Task: estimate the r2SCAN+rVV10 result for single-layer α-In2Se3-structured GaInS3 with atomic planes S/Ga/S/In/S from the bottom up (polar form with its fourfold metal at the bottom, uniform polarization reversal at fixed lattice, starting from fourfold metal below and sixfold above, s = path length over all atoms) (remark: not checked against measurements).
Answer: middle-anion height above the mean metal plane at s = 0.32 Å 0.26 Å, middle-anion height above the mean metal plane at s = 0.65 Å 0.23 Å, middle-anion height above the mean metal plane at s = 0.98 Å 0.19 Å, middle-anion height above the mean metal plane at s = 1.31 Å 0.14 Å, middle-anion height above the mean metal plane at s = 1.64 Å 0.07 Å and middle-anion height above the mean metal plane at s = 1.95 Å 0.00 Å